[optB88-vdW//rev-vdW-DF2] AlH3(N(CH3)3) adsorbed on Ir(111) precovered with 1.9 hfac per nm², 1.61 nm² cell, hfac: hexafluoroacetylacetonate (remark: a rough estimate, and no saddle): energy barrier for the molecule to penetrate the adlayer, relative to the gas phase = 0.05 eV